Simulation summary

Formula  Symmetry  Case  Functional  Remark  Surface formation energy [J/m²]
C₄KN₄Tl(101) slab  I4₁/a, tetragonal  -  r2SCAN+rVV10  -  0.17
Ag₂Pd₅Sb(116) slab  I4/mmm, tetragonal  -  DFT (r2SCAN)  -  1.26
CdMg₄₀N₃₂Zn₇(121) slab  Imm2, orthorhombic  -  DFT (r2SCAN)  may be polar  1.47
Nb3Sb  Pm-3n  (111) surface  DFT (PBEsol)  -  2.32
AsSb₂Se(401) slab  Cm, monoclinic  -  r2SCAN+rVV10  -  0.28
In₅Sb₃SnTe(232) slab  P1, triclinic  -  r2SCAN+rVV10  -  0.54
Cd₄S₅Zn(112̄3) slab  R3m, rhombohedral  -  DFT (r2SCAN)  -  0.55
VMoB2  Amm2  (013) surface  r2SCAN+rVV10  -  3.72
BiGaO3  R3c  (0001) surface  DFT (r2SCAN)  -  1.04
ScHf2Sb  I-4  (100) surface  DFT (r2SCAN)  -  1.48
Nb₄Si₃W(321) slab  I4/mcm, tetragonal  -  DFT (r2SCAN)  -  2.55
Co₃Fe₂Th(221) slab  Cmmm, orthorhombic  -  DFT (r2SCAN)  -  1.96